Relaxed structures from a DFT study of F on O's site next to a vacancy of Be in BeO (P63mc)

They can include metastable forms, forms that only their symmetry keeps from distorting, and reference structures, such as a clean host or a free molecule. Many lattices were held, and may come from another functional. Learned potentials proposed many of the starting structures, and made any amorphous part.

A supercell with the defect (111 Be, 1 F and 111 O atoms, charge -1), relaxed in r2SCAN:
223
Lattice="-1.3454 -11.6513 4.3706 -9.4176 -6.9908 -4.3706 9.4176 2.3303 -8.7411" pbc="T T T"
O -0.001 -7.768 -11.46
O -1.347 -5.438 -11.461
O 1.342 -5.441 -11.471
O 2.68 -3.113 -11.297
Be 0 -6.213 -10.92
Be 1.386 -3.861 -10.924
O -1.349 -13.214 -9.281
O -0.022 -10.84 -9.275
O -1.352 -8.535 -9.275
O 1.345 -8.536 -9.276
O -2.691 -6.213 -9.279
O -0.003 -6.216 -9.275
O 2.689 -6.211 -9.274
O 5.381 -1.553 -9.272
O 1.321 -3.899 -9.245
O 4.054 -3.895 -9.246
Be 2.693 -3.106 -8.776
Be -1.413 -14.709 -8.708
Be 0.045 -12.438 -8.747
Be -1.346 -10.09 -8.738
Be 1.347 -10.103 -8.748
Be -2.694 -7.763 -8.735
Be -0.002 -7.768 -8.74
Be 2.691 -7.764 -8.743
Be -4.036 -5.435 -8.734
Be -1.347 -5.438 -8.737
Be 1.343 -5.436 -8.734
Be 4.04 -5.431 -8.741
Be 0 -3.112 -8.733
Be 5.378 -3.111 -8.743
Be 6.72 -0.781 -8.743
Be 8.066 1.549 -8.736
O -1.35 -14.761 -7.101
O -2.69 -12.431 -7.091
O -0.007 -12.422 -7.086
O 2.693 -12.425 -7.087
O -4.035 -10.104 -7.092
O -1.35 -10.094 -7.086
O 1.345 -10.097 -7.091
O 4.04 -10.095 -7.087
O -5.384 -7.785 -7.108
O -2.692 -7.766 -7.089
O -0.001 -7.768 -7.089
O 2.691 -7.769 -7.09
O 5.384 -7.768 -7.088
O -4.026 -5.429 -7.107
O -1.34 -5.436 -7.091
O 1.347 -5.443 -7.082
O 4.036 -5.443 -7.083
O 6.725 -5.437 -7.09
O -0.002 -3.105 -7.082
O 2.69 -3.108 -7.089
O 5.384 -3.105 -7.084
O 8.069 -3.102 -7.092
O 4.04 -0.773 -7.084
O 6.727 -0.774 -7.092
Be -4.033 -13.204 -6.554
Be -1.329 -13.201 -6.556
Be 1.346 -13.249 -6.587
Be -5.379 -10.875 -6.556
Be -2.689 -10.876 -6.554
Be 0.002 -10.883 -6.56
Be 2.688 -10.888 -6.564
Be -1.349 -8.543 -6.552
Be 1.344 -8.549 -6.558
Be 4.034 -8.547 -6.558
Be -0.001 -6.215 -6.552
Be 2.691 -6.216 -6.554
Be 5.382 -6.212 -6.555
Be -1.348 -3.884 -6.552
Be 1.349 -3.883 -6.561
Be 4.034 -3.882 -6.563
Be 6.727 -3.881 -6.556
Be 2.692 -1.557 -6.565
Be 5.381 -1.553 -6.555
Be 8.07 -1.554 -6.553
Be 6.724 0.776 -6.554
Be -2.689 -15.536 -6.55
Be -4.04 -8.543 -6.546
Be -5.371 -6.216 -6.497
Be -2.697 -6.208 -6.543
O -5.251 -6.301 -4.957
O -5.381 -15.533 -4.913
O -2.695 -15.535 -4.905
O -6.727 -13.202 -4.909
O -4.036 -13.206 -4.906
O -1.344 -13.21 -4.903
O 1.345 -13.184 -4.875
O -5.382 -10.879 -4.906
O -2.685 -10.886 -4.904
O 0 -10.872 -4.902
O 2.693 -10.87 -4.904
O 5.382 -10.874 -4.904
O -4.018 -8.581 -4.905
O -6.736 -8.544 -4.91
O -1.339 -8.547 -4.903
O 1.347 -8.544 -4.905
O 4.034 -8.543 -4.905
O 6.719 -8.542 -4.902
O -2.655 -6.215 -4.905
O 0.01 -6.214 -4.902
O 2.694 -6.215 -4.902
O 5.382 -6.214 -4.903
O -1.342 -3.881 -4.903
O 1.346 -3.884 -4.904
O 4.035 -3.884 -4.905
O 6.724 -3.883 -4.905
O 2.689 -1.555 -4.909
O 5.383 -1.553 -4.906
Be -6.726 -14.758 -4.364
Be -4.039 -14.76 -4.367
Be -5.381 -12.43 -4.368
Be -2.686 -12.434 -4.37
Be 0.008 -12.429 -4.37
Be 2.685 -12.429 -4.372
Be -6.719 -10.1 -4.37
Be -4.029 -10.103 -4.369
Be -1.343 -10.099 -4.372
Be 1.346 -10.1 -4.373
Be 4.032 -10.1 -4.372
Be -2.696 -7.763 -4.378
Be 0 -7.768 -4.371
Be 2.687 -7.768 -4.37
Be 5.369 -7.765 -4.368
Be -5.368 -7.724 -4.376
Be -4.084 -5.455 -4.382
Be -1.346 -5.439 -4.37
Be 1.347 -5.437 -4.371
Be 4.037 -5.435 -4.371
Be 6.731 -5.43 -4.37
Be -2.706 -3.116 -4.373
Be -0.002 -3.11 -4.372
Be 2.691 -3.107 -4.373
Be 5.381 -3.106 -4.37
Be 1.348 -0.782 -4.382
Be 4.037 -0.776 -4.367
Be -8.063 -7.852 -4.337
O -8.077 -17.091 -2.71
O -6.715 -14.752 -2.737
O -4.032 -14.755 -2.721
O -8.072 -12.428 -2.72
O -5.378 -12.425 -2.722
O -2.689 -12.429 -2.719
O -0.004 -12.424 -2.711
O -6.726 -10.098 -2.721
O -4.033 -10.103 -2.717
O -1.345 -10.098 -2.718
O 1.345 -10.097 -2.719
O 4.036 -10.096 -2.721
O -5.379 -7.777 -2.715
O -2.69 -7.768 -2.721
O 0.001 -7.767 -2.72
O 2.69 -7.767 -2.721
O 5.381 -7.768 -2.721
O -4.033 -5.436 -2.716
O -1.341 -5.436 -2.717
O 1.347 -5.437 -2.72
O 4.037 -5.439 -2.72
O -2.69 -3.106 -2.719
O 0.001 -3.106 -2.719
O 2.689 -3.11 -2.72
O 1.345 -0.775 -2.721
Be -5.389 -15.539 -2.179
Be -9.419 -13.208 -2.175
Be -6.726 -13.213 -2.173
Be -4.037 -13.207 -2.183
Be -1.346 -13.205 -2.184
Be -8.07 -10.877 -2.182
Be -5.379 -10.875 -2.184
Be -2.692 -10.875 -2.187
Be 0.001 -10.873 -2.184
Be 2.69 -10.875 -2.182
Be -6.714 -8.535 -2.185
Be -4.042 -8.538 -2.19
Be -1.35 -8.54 -2.19
Be 1.344 -8.545 -2.182
Be 4.035 -8.545 -2.183
Be -5.42 -6.192 -2.217
Be -2.704 -6.209 -2.193
Be -0.002 -6.213 -2.185
Be 2.691 -6.214 -2.184
Be -4.052 -3.893 -2.196
Be -1.352 -3.886 -2.188
Be 1.346 -3.885 -2.184
Be -0.002 -1.558 -2.187
Be 2.704 -1.552 -2.188
Be -8.069 -15.525 -2.126
F -9.558 -17.947 -0.591
O -8.082 -15.378 -0.587
O -5.379 -15.533 -0.541
O -6.71 -13.172 -0.534
O -4.031 -13.202 -0.533
O -1.345 -13.204 -0.531
O -5.376 -10.865 -0.533
O -2.689 -10.876 -0.533
O 0.001 -10.873 -0.529
O 2.69 -10.872 -0.535
O -4.032 -8.547 -0.532
O -1.347 -8.545 -0.539
O 1.346 -8.543 -0.537
O -2.686 -6.215 -0.533
O 0.002 -6.212 -0.538
O -1.347 -3.885 -0.535
O 1.345 -3.885 -0.533
O -0.002 -1.562 -0.531
Be -6.767 -14.79 -0.012
Be -5.383 -12.426 0
Be -2.693 -12.431 0
Be -4.036 -10.094 -0.002
Be -1.348 -10.093 -0.011
Be 1.356 -10.091 0.014
Be -2.692 -7.765 -0.003
Be 0.001 -7.766 0.004
Be -1.347 -5.441 0
Be 1.347 -5.441 0.005
Be -0.006 -3.121 0.003
O -1.344 -10.099 1.649
O -0.016 -7.76 1.634
O -2.688 -12.427 1.655
Be 0.014 -10.867 2.086
Be -4.041 -13.21 2.183
Be -2.695 -10.875 2.183
Be -1.338 -8.534 2.182
